Formula; Symmetry; Case; measured; Theory; Remark; Result
ZrSnS2Se2; P2/m, monoclinic; -; -; PBE+D3(BJ); -; DOS near E_F (about ±0.2 eV) 0.193 states/eV per atom
B2 AlRu (110) surface; Pm-3m, cubic; 10.6 Å slab; -; DFT-r2SCAN; -; DOS near E_F (about ±0.2 eV) 0.930 states/eV per atom
dibarium nitride (Ba2N); R-3m, rhombohedral; (11-20) surface, 3.9 Å slab; -; DFT (LDA); doubtful; DOS near E_F (about ±0.2 eV) 0.269 states/eV per atom
NiFe; P4/mmm; -; Fe0.5Ni0.5 (alloy, Fm-3m): ordered moment 2.6 μB (for Fe, neutron diffraction and magnetometry); DFT-PBE; -; "DOS near E_F (about ±0.2 eV) 1.159 states/eV per atom; near-E_F spin polarization -57.62 %; largest single-site spin moment (m_max) 2.533 μ_B"
Zr2AlN3; I4/mmm; -; -; DFT-r2SCAN; -; DOS near E_F (about ±0.2 eV) 0.187 states/eV per atom
LaNiBN (001) surface; P4/nmm, tetragonal; 22.1 Å slab; -; DFT-r2SCAN; -; DOS near E_F (about ±0.2 eV) 0.490 states/eV per atom
SbGaSe2Te; R3m, rhombohedral; sheet, 2 layers thick; -; WC; doubtful; DOS near E_F (about ±0.2 eV) 0.165 states/eV per atom
Fe2CoNi (110) surface; P4/mmm, tetragonal; 6.8 Å slab; -; DFT (LDA); -; "DOS near E_F (about ±0.2 eV) 1.519 states/eV per atom; near-E_F spin polarization -8.03 %; largest single-site spin moment (m_max) 2.576 μ_B"
hcp Al; P63/mmc; (11-20) surface, 9.9 Å film; -; DFT (LDA); -; DOS near E_F (about ±0.2 eV) 0.474 states/eV per atom
cobalt (Co); Fm-3m, cubic; (111) surface, 8.0 Å slab; -; DFT-PBEsol; -; "DOS near E_F (about ±0.2 eV) 0.750 states/eV per atom; near-E_F spin polarization -60.84 %; largest single-site spin moment (m_max) 1.782 μ_B"
WC-type NbN; P-6m2; (11-20) surface, 7.4 Å film; -; DFT-PBEsol; -; DOS near E_F (about ±0.2 eV) 0.560 states/eV per atom
Pt3NiAl6; P3m1, trigonal; -; -; DFT-PBE; -; DOS near E_F (about ±0.2 eV) 0.191 states/eV per atom
Ag2In5; C2/m; (001) surface, 21.3 Å film; -; DFT-r2SCAN; -; DOS near E_F (about ±0.2 eV) 0.399 states/eV per atom
Pd2Pt4Ge3; Amm2, orthorhombic; -; -; DFT (LDA); -; DOS near E_F (about ±0.2 eV) 0.206 states/eV per atom
TiAl2; -; (001) film, ≈12-Å-thick layer; -; DFT-PBE; -; DOS near E_F (about ±0.2 eV) 0.471 states/eV per atom
SnSi5C2; Cm; -; -; DFT-PBE; -; DOS near E_F (about ±0.2 eV) 0.088 states/eV per atom